Formula  Case  Functional  Mean Ir-Cl bond length between added atoms and the substrate [Å]
annealed fcc Ir(111) surface with 3.9 randomly deposited Cl atoms per nm²  ensemble average over 2 supercells, each 102 Å² in surface area  r²SCAN  2.50